Computed values

At the r2SCAN meta-GGA level, interstitial oxygen near the interface between amorphous HfO2 and the underlying amorphous SiO2 (d = 5.3 Å from interface 1 into a-HfO2, bonding: 2 O (q = +2), 3 Hf (q = -2)) (remark: one site in one model; a metastable level in HSE06; the glass itself may hold the carrier; the defect moves or rebonds away from this site; the same calculation in HSE06 missed its lab check) shows an ε(-1/-2) − E_VBM, a-HfO2 of 0.60 eV.